First-principles data

Calculations on tetragonal ordered Ta0.5Nb0.5Sn2 in I4/mcm with DFT-r2SCAN yield a lattice parameter along the a axis of 6.903 Å and a length of lattice vector c of 11.40 Å.
With DFT-r2SCAN, we obtain for Ag-site Au in cubic Ag4LaZn in F-43m (sublattice concentration 1/16) a lattice parameter along the a axis of 7.887 Å, an avg. dopant–NN distance (6 neighbors) of 2.821 Å and a relative change in volume per atom of 0.064 %.
With DFT-r2SCAN, we obtain for Ir-site Mn in rhombohedral AlF6Ir in R-3 (sublattice concentration 1/4) a lattice parameter along the a axis of 4.890 Å, a length of lattice vector c of 13.16 Å, an avg. dopant–NN distance (6 neighbors) of 1.984 Å and a relative change in volume per atom of 0.577 %.
Calculations on In-site Y in wolframite-type indium vanadate in P2/c (sublattice concentration 1/4) with DFT-PBEsol yield a lattice parameter along the a axis of 4.803 Å, a b of 5.563 Å, a length of lattice vector c of 4.979 Å, an avg. dopant–NN distance (6 neighbors) of 2.273 Å and a relative change in volume per atom of 0.804 %.
With DFT-r2SCAN, we obtain for Cl substituting for Te (next to 6 Pb) in Pb2SnSTe2 in P3m1 (1 in 8) a lattice parameter along the a axis of 4.468 Å and an avg. dopant–NN distance (6 neighbors) of 3.256 Å.
With r2SCAN+rVV10, we obtain for trigonal Mo2STe7W2 in P3m1 a lattice parameter along the a axis of 3.487 Å and a length of lattice vector c of 28.01 Å.
Calculations on orthorhombic O8Ti3W in Immm with DFT-r2SCAN yield a lattice parameter along the a axis of 5.927 Å, a b of 6.528 Å, a length of lattice vector c of 6.626 Å, a density of 5.900 g/cc, an avg. NN distance rNN of 1.960 Å and a shortest interatomic contact of 1.939 Å.
With DFT-PBEsol, we obtain for Gd substituting for Ca in scheelite-type CaMoO4 in I41/a (1 in 4) a lattice parameter along the a axis of 5.201 Å, a length of lattice vector c of 11.23 Å, an avg. dopant–NN distance (8 neighbors) of 2.380 Å and a relative change in volume per atom of -0.780 %.
With DFT-r2SCAN, we obtain for In-site Ag in trigonal AuIn6Sr2 in P-3m1 (sublattice concentration 1/36) (remark: doubtful: the k-mesh, or the interpolation on it, may be too coarse) a lattice parameter along the a axis of 6.638 Å, a length of lattice vector c of 6.339 Å, an avg. dopant–NN distance (10 neighbors) of 3.214 Å and a relative change in volume per atom of -0.667 %.
With DFT-r2SCAN, we obtain for Cu2HgSiS2Se2 in P1 a lattice parameter along the a axis of 5.609 Å, a b of 5.618 Å, a length of lattice vector c of 6.575 Å, a density of 5.764 g/cc, an avg. NN distance rNN of 2.278 Å and a mean bond length at the Si site for 4-fold coordination of 2.225 Å.
With DFT-r2SCAN, we obtain for trigonal C5MoSi2Ta2 in P3m1 a lattice parameter along the a axis of 3.215 Å and a length of lattice vector c of 13.79 Å.
Calculations on vanadium-site Nb in orthorhombic Au3V in Pmmn (sublattice concentration 1/8) with DFT-PBEsol yield a lattice parameter along the a axis of 4.658 Å, a b of 5.841 Å, a length of lattice vector c of 4.818 Å, an avg. dopant–NN distance (12 neighbors) of 2.855 Å and a relative change in volume per atom of 0.536 %.
With r2SCAN+rVV10, we obtain for Sn-site Ti in rhombohedral Sb2SnTe4 in R-3m (sublattice concentration 1/4) a lattice parameter along the a axis of 4.330 Å, a length of lattice vector c of 41.59 Å, an avg. dopant–NN distance (6 neighbors) of 2.914 Å and a relative change in volume per atom of -1.289 %.
Calculations on Zn-site Hg in tetragonal Ag2BaZn2 in I4/mmm (sublattice concentration 1/10) with DFT-r2SCAN yield a lattice parameter along the a axis of 4.828 Å, a length of lattice vector c of 10.09 Å, an avg. dopant–NN distance (5 neighbors) of 2.940 Å and a relative change in volume per atom of 1.543 %.
With r2SCAN+D3(BJ), we obtain for As-site Sn in monoclinic AsS2Sb2 in C2/m (sublattice concentration 1/6) a lattice parameter along the a axis of 10.95 Å, a b of 3.985 Å, a length of lattice vector c of 12.38 Å, an avg. dopant–NN distance (3 neighbors) of 2.782 Å and a relative change in volume per atom of 1.214 %.
Calculations on CaNi8 in I4/mmm with DFT-r2SCAN yield a lattice parameter along the a axis of 7.726 Å and a length of lattice vector c of 3.621 Å.